Calculated properties

compound & space group & system & lab value & theory & remark & conduction-band effective mass [m_e] \\
\hline
Cs$_{3}$Bi$_{7}$Se$_{12}$ & No. 8 & +2% uniaxial strain parallel to [100] & - & r2SCAN & - & 0.23 \\
wurtzite GaP & P63mc & +1.5% uniaxial strain along [1-100] & unstrained GaP (zincblende, F-43m): electron mass = 0.35 m_e (X minimum) & WC & - & 0.17 \\
K2NaCl3 & I4/mmm & - & - & vdW-DF-cx & - & 0.46 \\
InGa$_{2}$Al$_{3}$P$_{6}$ & No. 6 & (010) in-plane biaxial strain of +0.5% & - & GLLB-SC & doubtful & 0.41 \\
Ga$_{2}$PAs & No. 8 & - & - & vdW-DF & - & 0.06 \\
β-Mn2V2O7 & C2/m & -1.5% uniaxial strain along [100] & - & r2SCAN & - & 1.41 \\
ZrSi5C6 & P3m1 & - & - & GFN1-xTB (tight binding) & - & 5.68 \\
SnC$_{2}$O$_{6}$ & No. 5 & - & - & mBJ & - & 0.86 \\
SnGe$_{3}$S$_{2}$Se$_{2}$ & No. 6 & - & - & r2SCAN & doubtful & 0.27 \\
KSrCO$_{3}$F & No. 187 & - & - & GLLB-SC & - & 0.65 \\
LiI & P63/mmc & - & - & WC & - & 0.28 \\
Al$_{4}$Te$_{2}$SeS & No. 156 & - & - & LDA & - & 0.45 \\